Q: What does PBEsol give for the (110) CsCl-type AlCo surface (d_slab = 6.0 Å)?
A: The mean distance to the nearest neighbour is 2.414 Å, the distance between the film's outermost nuclei is 4.154 Å and the shortest distance between two atoms is 2.381 Å.

In the lab, bulk AlAs (F-43m) shows a band gap of 2.17 eV (298 K).
Task: estimate the HSE06@PBE result for the (10-10) wurtzite AlAs surface (space group P63mc) (d_slab = 10.5 Å).
Answer: computed band gap 2.28 eV